Task: estimate the DFT-r2SCAN result for Ni2BeAl [Fm-3m].
Answer: formation energy from the elements -0.51 eV/atom

Task: estimate the DFT-HSE06 result for tetragonal LaVO4 [I41/amd].
Answer: formation energy from the elements -3.16 eV/atom

Q: What does DFT-HSE06 give for gallium(III) nitride [P6cc]?
A: The formation energy from the elements is -0.36 eV/atom.
Measurements on GaN (P63mc) find a formation enthalpy of -37.7 kcal/mol (N2 equilibrium pressure).

Q: What does DFT-r2SCAN give for Fe7Rh2Ga [P4/mmm]?
A: The formation energy from the elements is -0.22 eV/atom.